First-principles data

Crystal  Space group  Method  Result
CrAm2O4  I4/mmm  r2SCAN+U  resistivity times mean free path along worst axis 582 ×10⁻¹⁶ Ω m²
Ag₃Ga₃Mg₁₀  P6̄2m  r²SCAN  resistivity times mean free path along worst axis 21.4 ×10⁻¹⁶ Ω m²
BRuTa  Pmma  r²SCAN  resistivity times mean free path along worst axis 66.0 ×10⁻¹⁶ Ω m²
TaVMo6  P4/mmm  r²SCAN  resistivity times mean free path along worst axis 8.66 ×10⁻¹⁶ Ω m²
YHf2Zn9  R-3m  r²SCAN  resistivity times mean free path along worst axis 14.9 ×10⁻¹⁶ Ω m²; spin polarisation of current -1 %
FeSc₈Sn₂  Immm  r²SCAN  resistivity times mean free path along worst axis 34.5 ×10⁻¹⁶ Ω m²; spin polarisation of current 13 %
S₂SeY₄Zn  P2/m  r²SCAN  resistivity times mean free path along worst axis 35.0 ×10⁻¹⁶ Ω m²
FePd3Pt12  P4/mmm  r²SCAN  resistivity times mean free path along worst axis 8.81 ×10⁻¹⁶ Ω m²; spin polarisation of current 18 %
MgRh₂Zn₂  P4/mbm  r²SCAN  resistivity times mean free path along worst axis 26.9 ×10⁻¹⁶ Ω m²
IrMg₃  P6₃cm  r²SCAN  resistivity times mean free path along worst axis 17.9 ×10⁻¹⁶ Ω m²
Ca₂Ge₄MnPd₃  P4̄m2  r²SCAN  resistivity times mean free path along worst axis 38.3 ×10⁻¹⁶ Ω m²; spin polarisation of current 26 %
AgSc₂Zn₃  Pmm2  r²SCAN  resistivity times mean free path along worst axis 21.0 ×10⁻¹⁶ Ω m²
InLa₆Rh₂  C2/m  r²SCAN  resistivity times mean free path along worst axis 25.3 ×10⁻¹⁶ Ω m²
In₄PdPtSr₂  Amm2  r²SCAN  resistivity times mean free path along worst axis 24.3 ×10⁻¹⁶ Ω m²
BaGaPRu  P4/nmm  r²SCAN  resistivity times mean free path along worst axis 228 ×10⁻¹⁶ Ω m²
Ba2RhPtGe  P4/nmm  r²SCAN  resistivity times mean free path along worst axis 155 ×10⁻¹⁶ Ω m²
PPtSe₄  C2/m  r2SCAN+rVV10  resistivity times mean free path along worst axis 64.0 ×10⁻¹⁶ Ω m²
Er₂FeGa₈  P4/mmm  r²SCAN  resistivity times mean free path along worst axis 22.6 ×10⁻¹⁶ Ω m²
As₂Ni₉Zn  I4/mmm  r²SCAN  resistivity times mean free path along worst axis 35.0 ×10⁻¹⁶ Ω m²
Ir₂Mg₂Sc  Cmmm  r²SCAN  resistivity times mean free path along worst axis 19.9 ×10⁻¹⁶ Ω m²
Cu₂Ga₉Sc₃  Immm  r²SCAN  resistivity times mean free path along worst axis 23.9 ×10⁻¹⁶ Ω m²
Ca₃CuPt₈  R3m  r²SCAN  resistivity times mean free path along worst axis 13.8 ×10⁻¹⁶ Ω m²
Cr₂IrN  R3m  r²SCAN  resistivity times mean free path along worst axis 43.8 ×10⁻¹⁶ Ω m²
La₂Sb  I4/mmm  r2SCAN+rVV10  resistivity times mean free path along worst axis 52.2 ×10⁻¹⁶ Ω m²; spin polarisation of current 26 %
TlSe-type In₀.₅Ga₀.₅Se  -  r2SCAN+rVV10  resistivity times mean free path along worst axis 912 ×10⁻¹⁶ Ω m²
RbZn3F9  P6/mmm  r²SCAN  resistivity times mean free path along worst axis 29.0 ×10⁻¹⁶ Ω m²
Hf4NbSn3  I4/mcm  r²SCAN  resistivity times mean free path along worst axis 34.9 ×10⁻¹⁶ Ω m²
ZrNi4Zn8  I4/mmm  r²SCAN  resistivity times mean free path along worst axis 15.8 ×10⁻¹⁶ Ω m²
La3Al2Sn4  C2/m  r²SCAN  resistivity times mean free path along worst axis 29.6 ×10⁻¹⁶ Ω m²
CaHf₂Ir₃  P4/mmm  r²SCAN  resistivity times mean free path along worst axis 22.1 ×10⁻¹⁶ Ω m²; spin polarisation of current 10 %
Au₃GaMg₂  P3̄m1  r²SCAN  resistivity times mean free path along worst axis 14.2 ×10⁻¹⁶ Ω m²
AgAu₆Ba₂Bi  C2/m  r²SCAN  resistivity times mean free path along worst axis 64.7 ×10⁻¹⁶ Ω m²